Within BEEF-vdW, a (1 0 1) slab of Co2TlSe2 (space group I4/mmm, No. 139) (3.6 Å film) (remark: doubtful) is found to have a net magnetization of 0.25 μB/atom. Within PBEsol+DMFT, molybdenum-site tungsten (next to 8 Ge and 2 Si) in MoGeSi (space group P4/mmm, No. 123) (1 in 8) is found to have a maximum long-time d-shell magnetic moment in the paramagnetic phase of 0.050 Bohr magnetons and a largest instantaneous d-shell magnetic moment of 1.700 Bohr magnetons. A sheet of In5Ga3Te4Se4 (space group Cm) (2 layers) was studied in HSE12s, where its calculated electronic band gap equals 1.35 eV. Cd2Hg2Zn4Se5S3 (space group Pm, No. 6) was studied in Stillinger-Weber (force field), where its volume per atom equals 24.1 A^3/atom. Within rVV10, a (1 0 0) slab of Sb2OS2 (space group Cmc21, No. 36) (7.7 Å film) (remark: doubtful: the cells may differ in a second way, such as a distortion that only some of them made, so their differences needn't come from the stated change) is found to have a calculated lowest direct bandgap of 1.273 eV. A neutral bismuth vacancy (next to 1 Se and 5 Te) in Bi3Sb3Se2Te7 (space group P1, No. 1) (30-atom cell, from the pure elements) was studied in rVV10, where its defect formation energy equals 1.89 eV. Ti substituting for As in Cu3AsS4 (space group Pmn21) (1 in 4) was studied in DFT-HSE06 (remark: doubtful: it includes the strain energy of another functional's geometry), where its substitution energy equals -2.90 eV. PdPt3Ni6 (space group Pm, No. 6) was studied in PBEsol+DMFT, where its maximum long-time d-shell magnetic moment in the paramagnetic phase equals 0.471 Bohr magnetons, its largest instantaneous d-shell magnetic moment equals 1.063 Bohr magnetons and its quasiparticle mass enhancement factor m*/m_b equals 2.087.